With r2SCAN+rVV10, we obtain for C₄H₁₀CaN₂O₁₀ in C2/c an elastic constant (C11) of 51.7 GPa, an elastic constant (C12) of 29.0 GPa, an elastic constant (C13) of 23.0 GPa, an elastic constant (C22) of 49.2 GPa, an elastic constant (C23) of 23.3 GPa and an elastic constant (C33) of 38.4 GPa.
With r2SCAN, we obtain for Sc₂YNa₃Se₆ in C2/m a hole mass (along a) of 0.46 m_e, a hole mass (along b) of 0.47 m_e and a hole mass (normal to the ab plane) of 4.2 m_e.